DFT results

Task: estimate the DFT-r2SCAN result for InAu5La (No. 119).
Answer: intraband plasma frequency 4.65 eV, √⟨v_F²⟩ 6.19 ×10⁵ m/s, ρλ 15.2 ×10⁻¹⁶ Ω m², lowest free-carrier plasma energy 4.49 eV, maximum Drude plasma frequency 4.95 eV and resistivity–mean free path product along the best axis 14.2 ×10⁻¹⁶ Ω m²

Q: What does DFT-r2SCAN give for InMgSr2 (No. 63)?
A: The intraband plasma frequency is 2.49 eV, the √⟨v_F²⟩ is 3.97 ×10⁵ m/s, the ρλ is 34.2 ×10⁻¹⁶ Ω m², the lowest free-carrier plasma energy is 2.33 eV, the maximum Drude plasma frequency is 2.76 eV and the resistivity–mean free path product along the best axis is 29.0 ×10⁻¹⁶ Ω m².

Task: estimate the DFT-r2SCAN result for Ag4Au2Bi3 (C2/m).
Answer: intraband plasma frequency 4.80 eV, √⟨v_F²⟩ 7.24 ×10⁵ m/s, ρλ 16.6 ×10⁻¹⁶ Ω m², lowest free-carrier plasma energy 4.25 eV, maximum Drude plasma frequency 5.28 eV and resistivity–mean free path product along the best axis 13.9 ×10⁻¹⁶ Ω m²

Q: What does DFT-r2SCAN give for Zn3LaSr2 (No. 65)?
A: The intraband plasma frequency is 3.09 eV, the √⟨v_F²⟩ is 3.89 ×10⁵ m/s, the ρλ is 21.7 ×10⁻¹⁶ Ω m², the lowest free-carrier plasma energy is 2.18 eV, the maximum Drude plasma frequency is 3.53 eV and the resistivity–mean free path product along the best axis is 16.4 ×10⁻¹⁶ Ω m².

Task: estimate the DFT-r2SCAN result for GaInBa3 (No. 12).
Answer: intraband plasma frequency 1.78 eV, √⟨v_F²⟩ 3.17 ×10⁵ m/s, ρλ 55.0 ×10⁻¹⁶ Ω m², lowest free-carrier plasma energy 0.88 eV, maximum Drude plasma frequency 2.71 eV and resistivity–mean free path product along the best axis 25.4 ×10⁻¹⁶ Ω m²

Task: estimate the DFT-r2SCAN result for AlRh2TiLa (No. 119).
Answer: intraband plasma frequency 3.37 eV, √⟨v_F²⟩ 3.10 ×10⁵ m/s, ρλ 14.2 ×10⁻¹⁶ Ω m², lowest free-carrier plasma energy 2.45 eV, maximum Drude plasma frequency 3.75 eV and resistivity–mean free path product along the best axis 11.9 ×10⁻¹⁶ Ω m²

Q: What does DFT-r2SCAN give for Co5TiMg2B2 (No. 127)?
A: The intraband plasma frequency is 3.10 eV, the √⟨v_F²⟩ is 3.64 ×10⁵ m/s, the ρλ is 20.1 ×10⁻¹⁶ Ω m², the lowest free-carrier plasma energy is 2.49 eV, the maximum Drude plasma frequency is 4.05 eV and the resistivity–mean free path product along the best axis is 12.6 ×10⁻¹⁶ Ω m².

Task: estimate the DFT-r2SCAN result for Al4Cu8La (No. 139).
Answer: intraband plasma frequency 4.46 eV, √⟨v_F²⟩ 5.24 ×10⁵ m/s, ρλ 14.0 ×10⁻¹⁶ Ω m², lowest free-carrier plasma energy 4.39 eV, maximum Drude plasma frequency 4.61 eV and resistivity–mean free path product along the best axis 12.3 ×10⁻¹⁶ Ω m²

Q: What does DFT-r2SCAN give for Ga4AuNiY2 (No. 38)?
A: The intraband plasma frequency is 3.47 eV, the √⟨v_F²⟩ is 6.00 ×10⁵ m/s, the ρλ is 26.4 ×10⁻¹⁶ Ω m², the lowest free-carrier plasma energy is 2.75 eV, the maximum Drude plasma frequency is 3.95 eV and the resistivity–mean free path product along the best axis is 19.7 ×10⁻¹⁶ Ω m².

Q: What does DFT-r2SCAN give for Ga12RuLa2 (No. 125)?
A: The intraband plasma frequency is 3.77 eV, the √⟨v_F²⟩ is 6.64 ×10⁵ m/s, the ρλ is 25.7 ×10⁻¹⁶ Ω m², the lowest free-carrier plasma energy is 1.71 eV, the maximum Drude plasma frequency is 4.45 eV and the resistivity–mean free path product along the best axis is 18.8 ×10⁻¹⁶ Ω m².

Task: estimate the DFT-r2SCAN result for PdAg6F12 (No. 148).
Answer: intraband plasma frequency 0.75 eV, √⟨v_F²⟩ 0.83 ×10⁵ m/s, ρλ 79.6 ×10⁻¹⁶ Ω m², lowest free-carrier plasma energy 0.70 eV, maximum Drude plasma frequency 0.77 eV and resistivity–mean free path product along the best axis 74.1 ×10⁻¹⁶ Ω m²

Q: What does DFT-r2SCAN give for Rh3BiTe (Pmc21)?
A: The intraband plasma frequency is 2.77 eV, the √⟨v_F²⟩ is 3.09 ×10⁵ m/s, the ρλ is 21.8 ×10⁻¹⁶ Ω m², the lowest free-carrier plasma energy is 1.63 eV, the maximum Drude plasma frequency is 3.21 eV and the resistivity–mean free path product along the best axis is 16.6 ×10⁻¹⁶ Ω m².

Q: What does DFT-r2SCAN give for Ni3CoSc4 (No. 123)?
A: The intraband plasma frequency is 4.63 eV, the √⟨v_F²⟩ is 5.07 ×10⁵ m/s, the ρλ is 12.3 ×10⁻¹⁶ Ω m², the lowest free-carrier plasma energy is 2.01 eV, the maximum Drude plasma frequency is 5.48 eV and the resistivity–mean free path product along the best axis is 8.93 ×10⁻¹⁶ Ω m².

Q: What does r2SCAN+U give for hollandite Cr4RbO8?
A: The intraband plasma frequency is 0.76 eV, the √⟨v_F²⟩ is 1.08 ×10⁵ m/s, the ρλ is 102 ×10⁻¹⁶ Ω m², the lowest free-carrier plasma energy is 0.62 eV, the maximum Drude plasma frequency is 0.97 eV and the resistivity–mean free path product along the best axis is 67.1 ×10⁻¹⁶ Ω m².

Q: What does DFT-r2SCAN give for Al3Ni2Ce (No. 191)?
A: The intraband plasma frequency is 3.36 eV, the √⟨v_F²⟩ is 3.35 ×10⁵ m/s, the ρλ is 16.7 ×10⁻¹⁶ Ω m², the lowest free-carrier plasma energy is 3.14 eV, the maximum Drude plasma frequency is 3.75 eV and the resistivity–mean free path product along the best axis is 16.2 ×10⁻¹⁶ Ω m².

Q: What does DFT-r2SCAN give for Cu3PdBa2Ge4 (No. 115)?
A: The intraband plasma frequency is 4.66 eV, the √⟨v_F²⟩ is 5.98 ×10⁵ m/s, the ρλ is 14.4 ×10⁻¹⁶ Ω m², the lowest free-carrier plasma energy is 2.25 eV, the maximum Drude plasma frequency is 5.48 eV and the resistivity–mean free path product along the best axis is 10.6 ×10⁻¹⁶ Ω m².